First-principles data

1. Ti(C6H6)2 dissociation into Ti(C6H6) and C6H6 on the Al-terminated (110) surface of γ-TiAl: rev-vdW-DF2 (remark: the saddle is mainly another motion than the bond's breaking) transition-state Ti–C bond length for the bond being broken 2.26 Å, modulus of the imaginary harmonic frequency of the transition structure on a rigid slab 148 cm^-1, net Bader charge of the adsorbate at the transition state 0.26 e, zero-point energy contribution to the forward activation barrier -0.01 eV
2. the reaction Ti(cyclo[CCHCHCHCH])(CH3)2(Cp)* → Ti(CH3)2(Cp)* + cyclo[CCHCHCHCH]* on Al-terminated Al3Ti(110): rev-vdW-DF2 (remark: the barrier may be too low, as DFT didn't follow the whole path) transition-state Ti–C bond length for the bond being broken 3.21 Å, modulus of the imaginary harmonic frequency of the transition structure on a rigid slab 44 cm^-1, net Bader charge of the adsorbate at the transition state -1.19 e, zero-point energy contribution to the forward activation barrier -0.10 eV
3. Ti(CH3)Cl3* → TiCl3* + CH3* on the Si-terminated C49-TiSi2(021) surface (a < c < b): rev-vdW-DF2 (remark: DFT didn't follow the whole path) transition-state Ti–C bond length for the bond being broken 2.20 Å, modulus of the imaginary harmonic frequency of the transition structure on a rigid slab 326 cm^-1, net Bader charge of the adsorbate at the transition state -0.30 e, zero-point energy contribution to the forward activation barrier -0.02 eV
4. Ti(CH3)2* + H* → Ti(CH3)* + CH4* on the Si-terminated TiSi(210) surface (b < c < a): rev-vdW-DF2 (remark: the saddle is only one stage's, and another may be higher; DFT didn't follow the whole path) transition-state Ti–C bond length for the bond being broken 2.26 Å, d(C–H) at the transition state for the incipient bond 1.41 Å, modulus of the imaginary harmonic frequency of the transition structure on a rigid slab 944 cm^-1, net Bader charge of the adsorbate at the transition state 0.11 e, zero-point energy contribution to the forward activation barrier 0.01 eV
5. reaction TiCpN* → TiN* + (Cp)* on N/Ti-terminated TiN(100): rev-vdW-DF2 transition-state Ti–C bond length for the bond being broken 3.13 Å, modulus of the imaginary harmonic frequency of the transition structure on a rigid slab 89 cm^-1, net Bader charge of the adsorbate at the transition state -0.59 e, zero-point energy contribution to the forward activation barrier -0.07 eV